formula	system	method	remark	¹⁷O C_Q [MHz]
amorphous In-Ga-Zn oxide (In:Ga:Zn = 4:2:3)	O atom (bonded to 2 In and 2 Ga; 3.57 Å from the defect) at an O vacancy holding two H (charge +2; as one H on metal and a hydroxyl; the missing O was bonded to 4 In; nearest metals In at 2.1 Å, In at 2.3 Å, In at 2.6 Å, In at 2.6 Å and In at 3.3 Å)	LAK on r2SCAN geometries	such values missed their lab check; a learned potential made the glass	1.82
amorphous InGaZnO₄ with a low mass density of 4.75 g cm⁻³	O atom (bonded to 2 Ga and 1 Zn; 2.92 Å from the defect) at interstitial H (charge -1; as a hydroxyl; nearest metals Ga at 2.4 Å, In at 2.5 Å, In at 2.6 Å, In at 2.8 Å and Ga at 3.0 Å)	LAK on r2SCAN geometries	such values missed their lab check; a learned potential made the glass; it may ionize in a larger cell; metals trap two of the electrons, and in HSE06 such forms are almost never as stable as charge +1	4.16
a-In–Ga–Zn–O with cation ratio In:Ga:Zn = 2:1:2	O atom (bonded to 1 In, 1 Ga and 1 Zn at 1.85 to 2.18 Å), quenched structure 2, no defects	LAK on r2SCAN geometries	such values missed their lab check; a learned potential made the glass; the sign means little, as η is near 1	3.83
a-In–Ga–Zn–O with cation ratio In:Ga:Zn = 4:1:1	O atom (bonded to 3 In and 1 Zn; 2.96 Å from the defect) at an O vacancy holding two H (charge 0; as two H on metals; the missing O was bonded to 2 In, 1 Ga and 1 Zn; nearest metals Ga at 2.0 Å, In at 2.4 Å, Zn at 2.4 Å, In at 2.5 Å and In at 3.2 Å)	LAK on r2SCAN geometries	such values missed their lab check; a learned potential made the glass	1.57